Simulation summary

Compound; Space group; System; Functional; Remark; Result
rhombohedral BaSrRhGe; R3m; -; r2SCAN+SOC; doubtful; Fermi velocity averaged over the Fermi surface 2.342 10⁵ m/s
ZrNbB2; C2; N substituting for B (9-fold site), 1 in 14; MS-PBEl; -; ΔE_sub 1.21 eV
NiZn2Al6; P-62m; (10-10) surface, 6.0 Å film; HSE12s; -; calculated bandgap 0.00 eV
AgLiCdSiS4; I-4; -; PET-OMAD-S+D3(BJ) (machine-learned potential); -; enthalpy of formation -0.80 eV per atom